According to HSE06, CaAuAs [P-6m2] (+3% strain applied along the [1-100] axis) has a lowest optical phonon frequency at Γ (imaginary shown as negative) of 47.54 cm^-1.
According to SOGGA, TiTaMoAl [F-43m] has a formation enthalpy of -0.21 eV atom⁻¹.
According to HSE06, AuSnAs [R3m] (remark: doubtful) has an electron effective mass m* of 0.21 m0.
According to HSE06, HfZrTi2N2 [Pm] has a DOS near EF (about ±0.2 eV) of 0.343 states/eV per atom.
According to SG4, LaPt4Zn [P-6m2] has a DOS near EF (about ±0.2 eV) of 0.688 states/eV per atom.
According to MACE-MPA-0 (machine-learned potential), ScPd4AlGa2 [P4/mmm] (remark: doubtful: it relaxed to a cell whose proportions differ from the given one's by over 8%) has a compression modulus of 129 GPa.
At the PBEsol level, α-quartz GeO2 [P3121] (-3% biaxial strain in the (0001) plane) shows a theoretical band gap of 3.36 eV. Experimentally, unstrained GeO2 (hexagonal, quartz type, P3121) has a band gap of 6.6 eV.
At the PET-OMat-S (machine-learned potential) level, In2GaB6 [R-3m] shows an atomic volume of 11.3 A^3/atom.
According to r2SCAN, wolframite-type magnesium tungstate has an average distance from the Mg site to its 6 nearest neighbors of 2.095 Å.
According to rMS-RPBEl, In2Ga2SSe3 [Cm] has a hole conductivity effective mass (directional harmonic mean) of 0.361 m0.
According to HSE06, Ge3C [P-3m1] (on the lattice of Si3C) has a lowest optical phonon frequency at Γ (imaginary shown as negative) of -61.39 cm^-1.
According to PBEsol+DMFT, IrNi4 [I4/m] has a maximum long-time d-shell magnetic moment in the paramagnetic phase of 0.192 μB, a maximum instantaneous local moment of a d shell of 1.056 μB and a QP mass enhancement of 1.591.